{"compound": "AgCuNiIn", "space_group": "F-43m, No. 216", "method": "PBE", "density of states within about 0.2 eV of the Fermi level [states/eV per atom]": 0.452, "mean Fermi velocity [10⁵ m/s]": 7.986}
{"compound": "pre-perovskite PbTiO3", "space_group": "I4/m, No. 87", "system": "+2% axial strain in the [001] direction", "method": "PBE", "mean electron mass [electron masses]": 1.08}
{"compound": "CoPdCu", "space_group": "P-3m1, No. 164", "system": "biaxially strained by -0.75% in the (0001) plane", "method": "PBE", "net moment [μB per atom]": 0.62}
{"compound": "In4Te2SeS", "space_group": "P3m1, No. 156", "method": "PET-MAD-S 1.6+D3(BJ) (machine-learned potential)", "bulk modulus [GPa]": 27}
{"compound": "GaInN2", "space_group": "R-3m", "method": "PET-MAD-S 1.6 (machine-learned potential)", "bulk modulus [GPa]": 213}
{"compound": "Si2GeP4", "space_group": "P21/m", "system": "+3% uniaxial strain along [001]", "method": "r2SCAN", "lattice constant a [Å]": 9.704, "lattice constant b [Å]": 3.674, "lattice constant c [Å]": 10.12, "density [g/cm³]": 2.688, "mean distance to the nearest neighbour [Å]": 2.255, "shortest distance from Ge to its first shell of neighbours [Å]": 2.325}
{"compound": "bcc Fe", "space_group": "Im-3m", "experiment": "bulk modulus 168.3 GPa (isothermal)", "method": "LDA", "bulk modulus [GPa]": 242}
{"compound": "TaNbC", "space_group": "P-3m1, No. 164", "system": "biaxially strained by -1.5% in the (11-20) plane", "method": "r2SCAN", "computed band gap [eV]": 0.00}